Computed values

When the reaction [C4H10O3P]* + MoCl5 → Cl* + [C4H10O3P]MoCl4* at a full inhibitor layer of butylphosphonic acid (bound by BuPO3H2 → PC4H10O3* + ½ H2; 5.7 per nm²), less one molecule per cell, on clean (0001) facet of Ru (1.57 nm² of surface per supercell) is calculated with rev-vdW-DF2//r2SCAN+rVV10 (remark: not checked against measurements; includes a rearrangement of the surface; other bonds change too; the reference layer relaxed to a lower form), the reaction energy (from the separated reactants to the adsorbed products) is -2.85 eV.
We ran r2SCAN+rVV10//rev-vdW-DF2 on the reaction MoBr3* → MoBr2* + Br* on Mo(111) (remark: this method puts whole depositions too far uphill) and found that its reaction energy (each species adsorbed separately) is -0.14 eV.